* α-cristobalite SiO2(101) with a single-silanol density of 4.9 nm⁻², band of the O-H stretch of hydrogen-bonded OH bonded to Si (the higher in wavenumber of 2 such; one mode per cell) at the reacting site after the step O-Ru(C5H5)(CO)2* + H2O → O-Ru(OH)(CO)2* + CpH (earlier: RuCpEt(CO)2 binds at O-H and loses Et as C2H6), cell area 1.6 nm²: PBEsol (remark: the product may have lower forms) mean length of the stretching bonds 0.990 Å